First-principles data

crystal; space group; theory; lowest zone-centre optic mode frequency (negative when imaginary) [cm⁻¹]
Au4Al3; I4/mmm; PBEsol; 41.09
Ga₅P₂As₂Sb; C2; MACE-MPA-0+D3(BJ) (machine-learned potential); 83.63